DFT results

| crystal | case | theory | remark | result |
|---|---|---|---|---|
| hydroxylated (101) face of α-cristobalite SiO2 with 4.9 OH nm⁻² present as single silanols | band of the O-H stretch of weakly hydrogen-bonded OH bonded to Si (one mode per cell) at the reacting site before the step O-HfCl3* + iPrOH → O-HfCl2(OiPr)* + HCl (earlier: HfCl4 binds at O-H and loses Cl as HCl), 1.6 nm² cell | r²SCAN+rVV10 | not checked against measurements | absolute IR intensity A per cell (E-field perpendicular to the surface) 2.7 km/mol |
| hydroxylated α-Al2O3(0001) (15.3 bridging OH/nm²) | band of the bend of OH bonded to two Al and Ru (mixed with the bend of OH bonded to two Al; the 3rd highest in wavenumber of 3 such; 2 modes per cell) at the reacting site after the step O-H* + RuCp2 → O-Ru(C5H5)* + CpH, 1.4 nm² cell | rev-vdW-DF2 | not checked against measurements; the product may have lower forms | absolute IR intensity A per cell (E-field perpendicular to the surface) 37 km/mol |
| bare (110)-oriented Mo | band of the rock of CH3 bonded to Pt (the higher in wavenumber of 2 such; one mode per cell) at the reacting site after the step Pt(MeCp)Me3 → Pt(MeCp)Me2* + Me*, 1.1 nm² cell | r²SCAN+rVV10 | not checked against measurements; other bonds also changed, which the equation doesn't show; the product may have lower forms | absolute IR intensity A per cell (E-field perpendicular to the surface) 0.2 km/mol |
| H-terminated Si(110) (apart from the reaction site) | band of the bend of GeH bonded to Ge and two Si (2 modes per cell) at the reacting site after the step PH3(g) → PH2* + H* (at two bonded surface atoms (bare Ge and bare Ge)), 1.3 nm² cell | r²SCAN+rVV10 | not checked against measurements; the product may have lower forms | absolute IR intensity A per cell (E-field perpendicular to the surface) 1.2 km/mol |
| bare (0001)-oriented Ru | band of the torsion of CH3 bonded to N (6 modes per cell) at the reacting site after the step Ti(NMe2)4 → Ti(NMe2)3* + NMe2*, 1.0 nm² cell | r²SCAN+rVV10 | not checked against measurements; the product may have lower forms | absolute IR intensity A per cell (E-field perpendicular to the surface) 7.0 km/mol |
| hydroxylated m-HfO2(001) surface at a bridging OH coverage of 7.6 nm⁻² | band of the antisymmetric Hf-O stretch of O bonded to three Hf (mixed with the skeletal bend at Hf bonded to three Cl and three O; the lower in wavenumber of 2 such; one mode per cell) at the reacting site before the step O-H* + O-HfCl3* → (O)2HfCl2* + HCl (earlier: HfCl4 binds at O-H and loses Cl as HCl; one surface proton had also moved), 1.1 nm² cell | r²SCAN+rVV10 | not checked against measurements; less sure, as it couples to atoms that were held | absolute IR intensity A per cell (E-field perpendicular to the surface) 22 km/mol |
| bare (111)-oriented Ag | band of the antisymmetric C-H stretch of CH3 bonded to N (4 modes per cell) at the reacting site after the step SiMe3(NMe2) → SiMe3* + NMe2*, 1.2 nm² cell | rev-vdW-DF2 | not checked against measurements; the product may have lower forms | absolute IR intensity A per cell (E-field perpendicular to the surface) 39 km/mol |
| bare (111)-oriented Ir | band of the bend of IrH bonded to 9 Ir (the lower in wavenumber of 2 such; one mode per cell) at the reacting site before the step Et* + H* → C2H6 (earlier: C2H6 dissociates at a bond to H), 1.0 nm² cell | r²SCAN+rVV10 | not checked against measurements | absolute IR intensity A per cell (E-field perpendicular to the surface) 0.0 km/mol |
| a-InGaZnO4 (6.9 OH/nm²) | band of the rock of CH3 bonded to Si (mixed with the antisymmetric Si-C stretch of CH3 bonded to Si; the 2nd highest in wavenumber of 3 such; 2 modes per cell) at the reacting site after the step O-H* + SiMe3(NMe2) → O-SiMe3* + HNMe2, 1.2 nm² cell | DFT-PBEsol | not checked against measurements; one small patch, and a learned potential made the glass; the product may have lower forms | absolute IR intensity A per cell (E-field perpendicular to the surface) 12 km/mol |
| hydroxylated (111) facet of bixbyite-structured In2O3 with 3.4 bridged OH groups/nm² | band of the bend of OH bonded to two In (one mode per cell) at the reacting site before the step O-H* + MoO2Cl2 → O-MoO2Cl* + HCl, 1.8 nm² cell | DFT-PBEsol | not checked against measurements | absolute IR intensity A per cell (E-field perpendicular to the surface) 0.2 km/mol |
| AlN(10-10), with one OH on each top Al and one H on each top N | band of the antisymmetric deformation of CH3 bonded to N (12 modes per cell) at the reacting site after the step O-H* + Hf(NMe2)4 → O-Hf(NMe2)3* + HNMe2, 0.9 nm² cell | rev-vdW-DF2 | not checked against measurements; the product may have lower forms | absolute IR intensity A per cell (E-field perpendicular to the surface) 11 km/mol |
| Si3N4(0001) (β phase, clean surface) | band of the torsion of CH3 bonded to N (mixed with the skeletal bend at Si bonded to three C and N; one mode per cell) at the reacting site after the step SiMe3(NMe2) → SiMe3* + NMe2*, 1.5 nm² cell | DFT-PBEsol | not checked against measurements; the product may have lower forms; less sure, as it couples to atoms that were held | absolute IR intensity A per cell (E-field perpendicular to the surface) 0.0 km/mol |
| clean Ge(100)-p(2×2) with buckled dimers | band of the wag of CH2 bonded to C and N (mixed with the umbrella of CH3 bonded to C; 4 modes per cell) at the reacting site after the step Hf(NEtMe)4 → Hf(NEtMe)3* + NEtMe*, 1.3 nm² cell | DFT-PBEsol | not checked against measurements; another conformer than in r2SCAN+rVV10; the product may have lower forms; rough, from few k-points | infrared band strength per cell, summed over the two in-plane axes 18 km/mol |
| bare (111)-oriented Rh | band of the rock of CH3 bonded to O (2 modes per cell) at the reacting site before the step OMe* + H* → MeOH (earlier: MeOH dissociates at a bond to H), 1.0 nm² cell | rev-vdW-DF2 | not checked against measurements | absolute IR intensity A per cell (E-field perpendicular to the surface) 0.0 km/mol |
| Si0.5Ge0.5(100)-(2×1), with one H on each dimer atom | band of the C-H stretch of CH2 bonded to C and N (the higher in wavenumber of 2 such; 2 modes per cell) at the reacting site after the step Si-H* + Hf(NEtMe)4 → Si-Hf(NEtMe)3* + HNEtMe, 1.2 nm² cell | DFT-PBEsol | not checked against measurements; one random arrangement of the alloy; the product may have lower forms; rough, from few k-points | infrared band strength per cell, summed over the two in-plane axes 20 km/mol |